Ga3CoY3Si2 in P-62m / r2SCAN / bulk modulus: 92 GPa
Sn4AgSe5 in I4/m / r2SCAN+rVV10 / reflectance (λ = 450 nm): 58 % / reflectance (λ = 550 nm): 59 % / reflectance (λ = 633 nm): 59 % / reflectance (λ = 650 nm): 57 %
CdFe2O4 spinel ferrite / r2SCAN+U / bulk modulus: 170 GPa
InMgLaSe3 in Cmcm / r2SCAN+rVV10 shifted to the HSE06 gap / calculated absorption onset relative to the band gap: 0.42 eV / energy at which direct absorption first reaches 10 per micrometre: 3.03 eV / direct contribution to the absorption coefficient at 589 nm: 0.00 per μm / theoretical maximum power conversion efficiency of a 0.5 μm thick solar cell from direct absorption: 10.9 %
C12H8Cl2FeO4S8 in P-1 / r2SCAN+rVV10 / minimum H–C interatomic distance: 1.09 angstrom / minimum C–O interatomic distance: 1.25 angstrom / shortest C–C bond length: 1.37 angstrom / minimum C–S interatomic distance: 1.72 angstrom / minimum Fe–O interatomic distance: 2.04 angstrom / minimum Fe–Cl interatomic distance: 2.26 angstrom
Rb2Th(AsO4)2 in P21/c / r2SCAN shifted to the HSE06 gap / index of refraction along a at a wavelength of 589 nm: 1.74 / refractive index n_b at 589 nm: 1.76 / refractive index at 589 nm normal to the ab plane: 1.77
Ta3Fe7NiPt in P3m1 / r2SCAN / volume per atom: 13 Å³/atom
C14H9Cl2NO in P21 / r2SCAN+rVV10 / effective electron mass at 16° to the [101] direction: 3.3 mₑ / b-axis electron effective mass: 6.0 mₑ / effective electron mass at 8° to the [10−1] direction: 6.3 mₑ